Computed values

rev-vdW-DF2 gives the band of the symmetric C-H stretch of CH3 bonded to N (the lower in wavenumber of 2 such; 3 modes per cell) at the reacting site after the step Hf(NEtMe)4 → Hf(NEtMe)3* + NEtMe* on p(2×2) asymmetric-dimer phase of bare Si(100) (supercell cross-section 1.2 nm²) (remark: the product may have lower forms) a mean length of the stretching bonds of 1.110 Å.
rev-vdW-DF2 gives the band of the Si-H stretch of SiH2 bonded to two O (2 modes per cell) at the reacting site after the step O-SiH3* + H2O → O-SiH2(OH)* + H2 (earlier: SiH3(NiPr2) binds at O-H and loses NiPr2 as HNiPr2) on hydroxylated (101) face of α-cristobalite SiO2 with 4.9 OH nm⁻² present as single silanols (supercell cross-section 1.6 nm²) (remark: the product may have lower forms) a mean length of the stretching bonds of 1.485 Å.
r2SCAN+rVV10 gives the band of the Hf-N stretch of N bonded to two C and Hf (mixed with the rock of CH3 bonded to C; the higher in wavenumber of 2 such; one mode per cell) at the reacting site after the step Ge-H* + Hf(NEtMe)4 → Ge-Hf(NEtMe)3* + HNEtMe on (2×1)-reconstructed Ge(100) surface with each dimer atom capped by a single H (supercell cross-section 1.3 nm²) (remark: the product may have lower forms) a mean length of the stretching bonds of 2.010 Å, a Cartesian force constant between the bond's two atoms (along the bond) of 19.7 eV/Å² and a share of the named motion in the band of 26 %.
rev-vdW-DF2 gives the band of the O-H stretch of hydrogen-bonded OH bonded to two Al (2 modes per cell) at the reacting site before the step O-H* + Hf(MeCp)2Me(OMe) → O-Hf(MeCp)2(OMe)* + CH4 on (0001)-oriented α-Al2O3 with a hydroxylated surface (15.3 bridging OH sites/nm²) (supercell cross-section 1.4 nm²) a mean length of the stretching bonds of 0.986 Å.
DFT (PBEsol) gives the band of the N-H stretch of hydrogen-bonded NH bonded to three Al (one mode per cell) at the reacting site after the step N-H* + MoO2Cl2 → N-MoO2Cl* + HCl on AlN(10-10) with all Al on-top sites singly occupied by NH2 and all N on-top sites by H (supercell cross-section 0.9 nm²) (remark: the product may have lower forms) a mean length of the stretching bonds of 1.052 Å.
rev-vdW-DF2 gives the band of the O-H stretch of OH bonded to Hf (3 modes per cell) on hydroxylated m-HfO2(-111) with 2.3 terminal and 2.3 bridging OH groups per nm² (supercell cross-section 1.3 nm²) a mean length of the stretching bonds of 0.972 Å.
r2SCAN+rVV10 gives the band of the N-H stretch of weakly hydrogen-bonded NH2 bonded to Si (one mode per cell) at the reacting site after the step N-HfCl3* + NH3 → N-HfCl2(NH2)* + HCl (earlier: HfCl4 binds at N-H and loses Cl as HCl) on β-phase Si3N4 (0001) surface with areal densities of 6.0 NH2/nm² and 6.0 NH/nm² (supercell cross-section 1.5 nm²) (remark: the product may have lower forms) a mean length of the stretching bonds of 1.021 Å, a Cartesian force constant between the bond's two atoms (along the bond) of 38.4 eV/Å² and a hydrogen-bond length from H to N of 2.25 Å.